1. monoclinic Ti8InSb2 (C2/m): DFT (r2SCAN) d(log moment)/d(log volume) 2.11, bulk modulus (K) 102 GPa
2. orthorhombic Y6Co2Zn (Immm): DFT (r2SCAN) d(log moment)/d(log volume) 2.01, bulk modulus (K) 52.3 GPa
3. orthorhombic Ba2InSi (Amm2): DFT (r2SCAN) d(log moment)/d(log volume) -0.85, bulk modulus (K) 28.6 GPa
4. trigonal Sc2CoAgSn2 (P3m1): DFT (r2SCAN) d(log moment)/d(log volume) 1.42, bulk modulus (K) 79.4 GPa
5. tetragonal Ti3Cu2Ga (P4/mmm): DFT (r2SCAN) d(log moment)/d(log volume) 1.03, bulk modulus (K) 129 GPa
6. tetragonal FeNi3 (I4/mmm): DFT (r2SCAN) d(log moment)/d(log volume) 0.54, bulk modulus (K) 209 GPa
7. tetragonal WFe2Pt3 (P4/mmm): DFT (r2SCAN) d(log moment)/d(log volume) 0.42, bulk modulus (K) 240 GPa
8. LaCrAl5 (P4/mmm): DFT (r2SCAN) d(log moment)/d(log volume) 0.85, bulk modulus (K) 70.6 GPa
9. tetragonal Ca2LaAg (P4mm): DFT (r2SCAN) d(log moment)/d(log volume) 0.48, bulk modulus (K) 25.8 GPa
10. orthorhombic V4Mn3Ga (Pmmm): DFT (r2SCAN) d(log moment)/d(log volume) 1.64, bulk modulus (K) 96.9 GPa
11. monoclinic ZrTi4Rh (C2/m): DFT (r2SCAN) d(log moment)/d(log volume) 3.63, bulk modulus (K) 127 GPa
12. Mn3Pt (I4/mmm): DFT (r2SCAN) d(log moment)/d(log volume) 0.59, bulk modulus (K) 123 GPa [measured: Mn3Pt (Pm-3m): bulk modulus = 111 GPa]
13. tetragonal Fe3Co (P4/nmm): DFT (r2SCAN) d(log moment)/d(log volume) 0.53, bulk modulus (K) 182 GPa
14. Hf3Zr3MnSb2 (P-62m): DFT (r2SCAN) d(log moment)/d(log volume) 1.55, bulk modulus (K) 112 GPa
15. La2CoNiSn4 (Amm2): DFT (r2SCAN) d(log moment)/d(log volume) 1.51, bulk modulus (K) 76.7 GPa
16. rhombohedral Zr3CrCo8 (R3m): DFT (r2SCAN) d(log moment)/d(log volume) 1.29, bulk modulus (K) 162 GPa
17. rhombohedral La5Al9 (R-3m): DFT (r2SCAN) d(log moment)/d(log volume) 9.76, bulk modulus (K) 65.3 GPa
18. rhombohedral ZnCr3(SO4)6 (R3): r2SCAN+U d(log moment)/d(log volume) 0.26, bulk modulus (K) 59.0 GPa
19. tetragonal YCr4Al8 (I4/mmm): DFT (r2SCAN) d(log moment)/d(log volume) 0.99, bulk modulus (K) 96.8 GPa
20. triclinic V2Se3 (P-1): DFT (r2SCAN) d(log moment)/d(log volume) 0.33, bulk modulus (K) 65.0 GPa
21. Y3Co2Pd (P4/mmm): DFT (r2SCAN) d(log moment)/d(log volume) 1.24, bulk modulus (K) 82.6 GPa
22. orthorhombic Y6ScMg5 (Immm): DFT (r2SCAN) d(log moment)/d(log volume) 2.01, bulk modulus (K) 43.4 GPa
23. LaMg2GaGe (I4mm): DFT (r2SCAN) d(log moment)/d(log volume) 3.08, bulk modulus (K) 61.3 GPa
24. trigonal Sc3NiIr2 (P-3m1): DFT (r2SCAN) d(log moment)/d(log volume) 4.90, bulk modulus (K) 154 GPa